DFT results

Q: What does r²SCAN+rVV10 give for SiMe3Cl adsorbed on GaN(0001), with three F for every four top Ga atoms (intact molecule, surface coverage 0.95 nm^-2) (remark: the slab has an unscreened polarization field; at best metastable, as a reacted form is lower in r2SCAN+rVV10; a bond of the surface opens)?
A: The slab deformation energy is 1.77 eV, the adsorbate strain energy (distortion/interaction analysis) is 0.44 eV, the adsorbate-slab interaction energy, excluding deformation energies is -3.60 eV and the non-local dispersion part of the adsorption energy is -0.42 eV.

Q: What does r²SCAN+rVV10 give for CO/Si(100)-(2×1)-Br (one Br bonded to each dimer atom) (intact molecule, surface coverage 0.85 nm^-2)?
A: The slab deformation energy is 0.00 eV, the adsorbate strain energy (distortion/interaction analysis) is 0.00 eV, the adsorbate-slab interaction energy, excluding deformation energies is -0.12 eV, the non-local dispersion part of the adsorption energy is -0.07 eV, the ΔZPE_ads is 0.01 eV and the highest normal-mode wavenumber of the adsorbate in the harmonic approximation is 2187 cm^-1.

Q: What does r²SCAN+rVV10 give for W(CO)₆ adsorbed on the clean β-Si₃N₄(0001) surface (intact molecule, surface coverage 0.67 nm^-2) (remark: the surface is metastable, as it has a lower form)?
A: The slab deformation energy is 3.68 eV, the adsorbate strain energy (distortion/interaction analysis) is 10.34 eV, the adsorbate-slab interaction energy, excluding deformation energies is -19.45 eV and the non-local dispersion part of the adsorption energy is -0.73 eV.